DFT results

| formula | symmetry | case | functional | remark | calculated band gap [eV] | experiment |
|---|---|---|---|---|---|---|
| monoclinic Al3 Ga1 P2 Sb2 | Cm | - | HSE06 | - | 1.23 | - |
| trigonal Hf1 Pt1 S6 Ti1 | P3m1 | - | HSE12 | - | 1.25 | - |
| MgCrTeO6 | P312 | - | HSE06 | doubtful | 1.63 | - |
| Li4PbSb2 | R-3m | - | LDA | - | 0.60 | - |
| Li2BaSbP | I4mm | - | r2SCAN | - | 0.29 | - |
| tetragonal Cu2 Li1 S4 V1 | P4̄2m | - | r2SCAN | - | 1.10 | - |
| InGa3TlSb5 | R3m | - | HSE06 | - | 0.00 | - |
| monoclinic Ag2 Ba1 S2 Se1 Sr1 | Cm | pressure: 1 GPa | HSE12 | - | 2.20 | - |
| tetragonal Ga1 Na1 O4 Sn1 | I4̄ | using the NaGaGeO₄ cell parameters | HSE06 | - | 4.14 | - |
| RbLi2SbBr6 | R-3 | - | SCAN+rVV10 | - | 3.18 | - |
| hexagonal cobalt monoboride (CoB) | P6₃/mmc | - | WC | - | 0.00 | CoB (Pnma): band gap 0 eV (a metal, no gap) |
| orthorhombic Al1 Ga3 N1 P3 | Amm2 | - | HSE06 | - | 0.23 | - |
| rhombohedral Se6 Sn1 Ti1 Zr1 | R3 | - | r2SCAN+rVV10 | - | 0.16 | - |
| tetragonal Ba1 F1 Se2 Y1 | P4/mmm | biaxial ε∥ = -3%, (001) plane | r2SCAN+D3(BJ) | - | 1.85 | - |
| tetragonal C1 Ga2 S1 | I4̄2d | (100) biaxial strain, ε∥ = -3.6%, ε⊥ = 0 | HSE06 | - | 2.27 | - |
| Cu2Zn3O5 | R3m | - | HSE06 | - | 0.00 | - |